First-principles data

Calculations on W$_2$Mo$_2$S$_3$Te$_5$ (space group Pm) (+1.5% uniaxial deformation along [100]) with optB88-vdW yield an electron effective mass of 0.72 electron masses.
With PBEsol, we obtain for TaWCN (space group Pmm2) ((001) plane strained biaxially by +2%, remaining dimensions unchanged) a density of states within about 0.2 eV of the Fermi level of 0.075 states/eV per atom, an energy relative to the unstrained cell of 24.20 meV/atom and a mean in-plane stress, positive in tension of 17.84 GPa.
With LDA, we obtain for InGaPSb (space group Pmm2) a volume of 26.2 Å³ per atom.
Calculations on a sheet of AgSbBr4 with PBEsol yield an electron affinity of 4.58 eV.